## SnSiO4 in Cmmm, +3% biaxial strain in the (001) plane, other dimensions held
DFT-PBEsol results
remark: without LO-TO splitting
highest optical phonon frequency at Γ: 750 cm⁻¹

## Hg2SeTe in P-4m2
Stillinger-Weber (force field) results
remark: without LO-TO splitting
highest optical phonon frequency at Γ: 205 cm⁻¹

## HgZnI4 in #115
PBE+D3(BJ) results
remark: without LO-TO splitting
highest optical phonon frequency at Γ: 195 cm⁻¹

## SnAl2CdO6 in #187
MACE-MPA-0 (machine-learned potential) results
remark: without LO-TO splitting
highest optical phonon frequency at Γ: 705 cm⁻¹

## RuIrO4 in Cmmm
MACE-MPA-0 (machine-learned potential) results
remark: without LO-TO splitting
highest optical phonon frequency at Γ: 633 cm⁻¹

## SnSi5C3Ge3 in #156
PET-MAD-S 1.6 (machine-learned potential) results
remark: without LO-TO splitting
highest optical phonon frequency at Γ: 799 cm⁻¹

## LiZn2 in P6/mmm
revPBE results
remark: without LO-TO splitting
highest optical phonon frequency at Γ: 357 cm⁻¹

## WO3 in Cmcm, +1.5% shear strain between [001] and [100]
DFT-r2SCAN results
remark: without LO-TO splitting
highest optical phonon frequency at Γ: 1009 cm⁻¹

## Ta2O5 in Cmmm
DFT-PBEsol results
remark: without LO-TO splitting
highest optical phonon frequency at Γ: 855 cm⁻¹

## ZrSSe, sheet
DFT-PBE results
remark: without LO-TO splitting
highest optical phonon frequency at Γ: 311 cm⁻¹

## SnGe in #216
DFT (LDA) results
remark: without LO-TO splitting
highest optical phonon frequency at Γ: 239 cm⁻¹

## L12 Fe3Ge
DFT-PBEsol results
remark: without LO-TO splitting
highest optical phonon frequency at Γ: 287 cm⁻¹